Simulation summary

| Crystal | Symmetry | System | experimental value | Functional | Remark | net spin moment [μB per atom] |
|---|---|---|---|---|---|---|
| 1T-MnSe₂ | #164 | +2.25% biaxial strain in the (0001) plane | MnSe2 (P-3m1): saturation moment per atom 1.3 μB (monolayer, film, approximate, MBE-grown on GaSe-seeded GaAs) | optB86b-vdW | - | 0.95 |
| EuAgSeF | P4/nmm | - | - | DFT-r2SCAN | - | 1.75 |
| 1T-MnO₂ | #164 | - | - | LAK | - | 1.00 |
| CrMn₂Ga | #225 | +1.2% biaxial strain in the (001) plane | - | DFT-PBEsol | doubtful | 0.25 |
| Cr₂NiPtN | #123 | - | - | DFT-PBEsol | - | 0.62 |
| TiAuZn | #99 | - | - | HISS | - | 0.38 |
| FeCo₂AlC | #123 | +2% biaxial strain in the (100) plane, other dimensions held | - | revTPSS | - | 0.31 |
| Ti₂AlCu | #123 | on the lattice of Ti2AlAg | - | DFT-HSE06 | - | 0.50 |
| CuSnCl₆ | #148 | - | - | DFT-PBEsol | - | 0.12 |
| CmCo₂ | #227 | - | - | optB86b-vdW | not the ground state; doubtful: the run may have ended in a false, metastable or unconverged electronic or spin state | 0.00 |
| La₃FeRu₂Co₆ | #12 | - | - | r2SCAN+rVV10 | - | 0.93 |
| PdCoIn₂ | #225 | - | - | PBEsol+SOC | - | 0.22 |